Simulation summary

## c-BN, iron interstitial (Fe_i), charge state -1, 1 unpaired electron
hybrid DFT (HSE06) results
remark: from a small supercell, whose images affect the defect strongly
on-site force constant of Fe (softest direction): 31.2 eV/Å²
on-site force constant of Fe (intermediate direction): 37.6 eV/Å²
on-site force constant of Fe (stiffest direction): 76.4 eV/Å²